DFT results

With the learned potential PET-MAD, at its own relaxed structure and not DFT's, we obtain for Sc2Ir3Si2 (space group R-3m) a MLIP-optimized volume of 17.56 A^3/atom, a formation energy after relaxation with a machine-learned potential only of -0.673 eV atom⁻¹ and a distance to the convex hull for the structure optimised solely with a machine-learnt potential of 466 meV/atom.
Calculations on CdVAsO6 (space group Cm) with a learned potential, which relaxed it where DFT didn't yield a MLIP-optimized volume of 13.05 A^3/atom, a formation energy after relaxation with a machine-learned potential only of -1.794 eV atom⁻¹ and a distance to the convex hull for the structure optimised solely with a machine-learnt potential of 72 meV/atom.